polar orthorhombic (Pca21) HfO<sub>2</sub> with Sn on 6.25% of the cation sites, clamped to the polar phase's (111) plane at 0% biaxial strain, in its own lowest orientation, one quasi-random Hf30Sn2O64 cell by r2SCAN+rVV10 → effective coordination number (ECN) of Sn 6.6, average bond length of Sn 2.116 Å, effective coordination number (ECN) of Hf 6.8, average bond length of Hf 2.131 Å, effective coordination number (ECN) of O 3.4, average bond length of O 2.129 Å